Calculated properties

rock-salt TmAs in Fm-3m, no. 225, (110) facet, TmAs-terminated, with TmAs beneath by r²SCAN → electron work function 3.95 eV
delta1-LiZnPO$_{4}$, (100) facet, LiZnO$_{2}$-terminated, with O beneath, from the bulk band edges by HSE → conduction band minimum below the vacuum level 1.80 eV
R-Nb$_{2}$O$_{5}$ in C2/m, no. 12, missing O atom, Wyckoff position 4i (0.15, 0, 0.51) by DD-RSH-CAM (remark: further charges may be stable) → 0–0 transition energy for hole capture starting from charge state +1 4.13 eV, Franck–Condon shift for hole capture at charge +1 0.70 eV, average vibrational quantum for hole capture by a center of charge +1 106 meV, lower limit on the Huang–Rhys factor for hole capture by a center of charge +1 6.6, classical activation barrier to radiationless hole capture at a centre of charge +1 4.21 eV, PL peak position for radiative hole capture by the +1 charge state 3.43 eV
cementite-type Pd$_{3}$Si, dilute solid solution of phosphorus by r²SCAN (remark: it replaces Si; with a chemical potential of -2.33 eV for the replaced atom) → heat of solution with respect to the pure elemental solute -1.95 eV
Nb$_{5}$Te$_{4}$ in I4/m, no. 87, dilute solid solution of iridium by r²SCAN (remark: it replaces Nb) → dissolution energy at saturation 2.34 eV, solute relaxation volume 5.2 Å³ per solute atom
La$_{6}$MoO$_{12}$ in R-3, no. 148, substitutional N on the O site, at (0.04, 0.18, 0.89), Wyckoff 18f by r2SCAN with HSE06 band edges → no. of unpaired e⁻ (charge +3) 0.00, no. of unpaired e⁻ (charge +2) 1, no. of unpaired e⁻ (charge +1) 0.00, no. of unpaired e⁻ (charge -1) 0.00
Sr$_{4}$BiO$_{6}$ in R-3c, no. 167, (01-12) facet, terminated by a half-occupied layer of Bi, with O beneath by r²SCAN → displacement of surface bismuth atoms away from the middle of the slab 0.12 angstrom
CsTbZnSe3 in Cmcm, Tb on Zn's site, in the growth that favours it most by r2SCAN+rVV10 with HSE06 band edges (remark: further charges may be stable) → formation energy with the Fermi level at midgap 1.57 eV